{"formula": "Ca located at the Σ7 (321)[-111] symmetrical tilt grain boundary in body-centred cubic Mo", "case": "Γ = 1/0.93 atoms/nm²", "xc": "GGA-PBEsol", "remark": "only its sign in r2SCAN was checked against measurements", "Rice-Wang strengthening energy per solute atom (positive = strengthening, negative = embrittling), solute left at its as-cleaved site [eV]": -1.58}